{"compound": "I adsorbed on clean Al(111), coverage 1.2 nm⁻²", "system": "reaction 1/2 I2(g) → I(surface), simulation cell with a 0.83 nm² cross-section parallel to the surface", "method": "RPBE//r2SCAN+rVV10", "remark": "r2SCAN+rVV10 missed its lab check", "mean reaction energy (from zero up to this coverage) [eV]": -1.03}
{"compound": "rearranged clean β-Ga2O3(010) following O → 2 F substitution at 0.7 sites/nm²", "system": "reaction O(surface) + 2 HF(g) → 2 F(surface) + H2O(g), simulation cell with a 1.37 nm² cross-section parallel to the surface", "method": "RPBE//r2SCAN+rVV10", "remark": "not checked against measurements; a rebuilt layer, which a real surface needn't reach", "mean reaction energy (from zero up to this coverage) [eV]": -1.62}
{"compound": "a-TiO2(101) (a = anatase), initially bare, with 0.9 O per nm² each replaced by 2 Br", "system": "reaction O(surface) + Br2(g) → 2 Br(surface) + 1/2 O2(g), simulation cell with a 1.16 nm² cross-section parallel to the surface", "method": "rev-vdW-DF2//r2SCAN+rVV10", "remark": "not checked against measurements", "mean reaction energy (from zero up to this coverage) [eV]": 0.65}
{"compound": "H-covered InP(110) at a coverage of 8.2 H atoms/nm², starting from the clean surface", "system": "reaction H(g) → H(surface), simulation cell with a 1.47 nm² cross-section parallel to the surface", "method": "r2SCAN+rVV10", "remark": "this method missed its lab check on metals", "mean reaction energy (from zero up to this coverage) [eV]": -2.57}
{"compound": "O-covered NiAl(110) at a coverage of 1.1 O atoms/nm², starting from the clean surface", "system": "reaction O(g) → O(surface), simulation cell with a 0.92 nm² cross-section parallel to the surface", "method": "rev-vdW-DF2//r2SCAN+rVV10", "remark": "r2SCAN+rVV10 missed its lab check", "mean reaction energy (from zero up to this coverage) [eV]": -6.26}
{"compound": "(10-10) face of beta-Si3N4, initially unpassivated, after 1.5 N per square nanometer are each substituted with 3 Cl", "system": "reaction N(surface) + 3 HCl(g) → 3 Cl(surface) + NH3(g), simulation cell with a 1.32 nm² cross-section parallel to the surface", "method": "RPBE//r2SCAN+rVV10", "remark": "not checked against measurements; a rebuilt layer, which a real surface needn't reach", "mean reaction energy (from zero up to this coverage) [eV]": -4.65, "mean reaction energy (from 0.8 per nm² up to this coverage) [eV]": -2.24}
{"compound": "initially bare Cu(111), after adsorbing 4.6 F per nm²", "system": "reaction 1/2 F2(g) → F(surface), 0.66 nm² cell", "method": "RPBE//r2SCAN+rVV10", "remark": "r2SCAN+rVV10 missed its lab check", "mean reaction energy (from zero up to this coverage) [eV]": -2.44, "mean reaction energy (from 1.5 per nm² up to this coverage) [eV]": -2.45}
{"compound": "O adsorbed on clean Rh(100), coverage 13.9 nm⁻²", "system": "reaction 1/2 O2(g) → O(surface), simulation cell with a 1.15 nm² cross-section parallel to the surface", "method": "RPBE//r2SCAN+rVV10", "remark": "r2SCAN+rVV10 missed its lab check; a rebuilt layer, which a real surface needn't reach", "mean reaction energy (from zero up to this coverage) [eV]": -1.18, "mean reaction energy (from 10.5 per nm² up to this coverage) [eV]": -0.72}
{"compound": "Si(111), with one H on each top Si atom, after adsorbing 5.2 HCl per nm²", "system": "reaction HCl(g) → HCl(surface, split or whole), 1.15 nm² cell", "method": "(RPA+rSE)@PBEsol//r2SCAN+rVV10", "remark": "r2SCAN+rVV10 missed its lab check on metals; a rebuilt layer, which a real surface needn't reach", "mean reaction energy (from zero up to this coverage) [eV]": -0.73}
{"compound": "TiN(111), with a full layer of O in the places of the next N, after adsorbing 19.4 Cl per nm²", "system": "reaction Cl(g) → Cl(surface), 0.93 nm² cell", "method": "RPBE//r2SCAN+rVV10", "remark": "not checked against measurements; a rebuilt layer, which a real surface needn't reach", "mean reaction energy (from zero up to this coverage) [eV]": -2.18}
{"compound": "F-substituted a-HfO2, 6.7 of the initial 6.7 OH per nm² exchanged for F", "system": "reaction OH(surface) + HF(g) → F(surface) + H2O(g), simulation cell with a 1.20 nm² cross-section parallel to the surface", "method": "HSE06//r2SCAN+rVV10", "remark": "not checked against measurements; a rebuilt layer, which a real surface needn't reach; one patch of a glass that a learned potential made", "mean reaction energy (from zero up to this coverage) [eV]": -0.41, "mean reaction energy (from 5.0 per nm² up to this coverage) [eV]": -0.16}
{"compound": "initially bare Ir(111), after adsorbing 5.2 N per nm²", "system": "reaction NH3(g) → N(surface) + 3/2 H2(g), 0.76 nm² cell", "method": "r2SCAN+rVV10", "remark": "this method missed its lab check", "mean reaction energy (from zero up to this coverage) [eV]": 0.80}